Calculated properties

compound, system, functional, remark, NQCC C_Q for Ga-71 [MHz]
amorphous InGaZnO4 quenched at 3 K/ps, "Ga atom (bonded to 4 O; 3.41 Å from the defect) at an O vacancy holding one H (charge +1; as H on metal; the missing O was bonded to 2 Ga and 2 Zn; nearest metals Zn at 1.6 Å, Zn at 2.2 Å, Ga at 2.3 Å, Ga at 2.6 Å and Ga at 3.5 Å)", HSE06 on r²SCAN geometries, such values missed their lab check; a learned potential made the glass, 8.6